- Cl-covered Si(111) at 15.6 Cl atoms/nm², starting from the clean (2×2) reconstruction with adatoms and rest atoms, removal of one surface atom as SiCl4(g), 1.53 nm² cell: RPBE//r2SCAN+rVV10 (remark: not checked against measurements; a rebuilt layer, which a real surface needn't reach; an upper bound) removal energy of the most easily removed site found, with surface species providing any ligands -0.17 eV
- substrate-free Hf0.5Zr0.5O2 film 6 cation layers thick, cut parallel to the (-111) plane of the monoclinic P21/c crystal, Hf and Zr in alternate planes, with 2 H2O taken up on each face, doped with 2 La for Hf and 1 O vacancy per 44 Å² cell, dopants in the middle layers: r2SCAN+rVV10 (remark: not checked against measurements) solution energy (hexagonal La2O3 consumed, monoclinic HfO2 formed) 0.961 eV per La
- hydroxylated m-HfO2(-111) with 2.3 terminal OH, 2.3 bridging OH and 2.3 H2O per nm², F atom (no bond to the surface; accepting an H bond from O) of reacted NF3 (split into FNO (with O from the slab, with no bond to the surface) and 2 × F (on Hf)), coverage 0.76 per nm²: r2SCAN ΔSCF on r2SCAN+rVV10 geometries (remark: not checked against measurements; other products may be lower; less sure, as electrons probably drifted into a level that the hole pulls down; a charge-transfer final state, so the main line may lie higher) ΔBE(F 1s) vs. F bonded to N in NF3(g) -6.20 eV, final-state effect on the F 1s core-electron binding energy shift from F bonded to N in gaseous NF3 -2.72 eV
- diffusion of the N self-interstitial in bulk rock-salt TiN: PBEsol (remark: not checked against measurements) migration barrier E_m 0.77 eV
- bare α-Al2O3(1-102) slab, ordered monolayer of the phosphonic acid C6H7O3P (R-PO(OH)2 → RPO3H* + H*, R = phenyl, H* on a surface anion): rev-vdW-DF2 (remark: this kind of calculation missed its lab check; at one density or more, protons moved, so the layer isn't quite the equation's product) more stable of the coverages 2.74 and 4.11 by energy per molecule 4.11 molecules/nm²
- 4H-SiC [P63mc, #186], Ir_i, 4H polytype, charge 0, spin 1/2, about C1 symmetry, nucleus: Si with 4 C at 1.77 to 1.89 Å, 1.77 Å from the atom with the most spin: PBEsol on HSE06 geometries ∫(ρ↑ − ρ↓) dV over the atom's Voronoi cell 0.030 electrons
- Ge4SeS3 [P-1, #2], Pd_i, an ordered alloy: r2SCAN+rVV10 Bader charge on Pd for defect charge state q = +2 -0.02 e, Bader charge on Pd for defect charge state q = +1 -0.05 e, Bader charge on Pd for defect charge state q = 0 -0.13 e
- MgZn3Se4 [P-43m], Pd on Zn's site, an ordered alloy, with the pure elements as reservoirs: rev-vdW-DF2 with HSE06 band edges (remark: not checked against measurements) defect formation energy at mid-gap 2.52 eV, defect charge state q (E_F at midgap) 0.00 e
- W atom dissolved interstitially in amorphous GeS2, charge +2, Fermi level at mid-gap, mean over cells' lowest sites: PBEsol on r2SCAN geometries (remark: not checked against measurements; a learned potential made the glass; the guest binds to a flaw of the glass in some cells) insertion energy relative to bulk W 0.27 eV, formation energy with μ_W set to the energy of an isolated W atom -8.88 eV
- C on Si's site near the interface of nitrided SiO2 on the polar faces of 4H-SiC, 0.9 Å into the amorphous SiO2 from interface 2, the C face, (000-1), of 4H-SiC against nitrided SiO2, at a site bonded to 1 C + 3 O: HSE06 (remark: one site in one model; one charge is only metastable; includes a wider rearrangement of the stack; not converged with the cell's size; this method missed its lab check) +2/0 trap level above the valence band edge of 4H-SiC -0.19 eV, E_C − E(+2/0) for 4H-SiC 3.33 eV, ε(+2/0) − E_VBM, a-SiO2 2.08 eV, CTL (+2/0) depth below the a-SiO2 CBM 5.39 eV
- CoSi [P213, #198], free-standing (100) slab, 1.75 nm thick,, 32 atomic layers, both faces Co/Si-terminated and cut 0.87 Å above the next Co/Si layer, with 5.2 F atoms/nm² adsorbed in an ordered layer on the top face, 300 K, current along the more conductive in-plane <100> axis: PBEsol + non-self-consistent spin-orbit coupling on rescaled r2SCAN geometries (remark: not checked against measurements; functionals differ widely on its moments) ballistic conductance normalised to width 4.84 G₀/nm, Sharvin conductance per unit cross section G_Sh/A 0.214 ×10¹⁵ S/m², ballistic conductance per unit area relative to bulk 2.88, electrical conductivity normalized to the bulk value for the same constant relaxation time 2.05, ballistic conductance relative to the clean film along the same crystal direction 0.862
- the reaction Ni(EtCp)2* → Ni(cyclo[C(CHCH3)CHCHCHCH])(EtCp)* + H* on Ni/Si-terminated NiSi(111) precovered with 2.6 Si per nm², 1.54 nm² cell: rev-vdW-DF2 (remark: this method missed its lab check on clean surfaces' barriers) activation barrier relative to the adsorbed reactant 1.06 eV, energy of the activated complex relative to the reactant in the gas phase -0.81 eV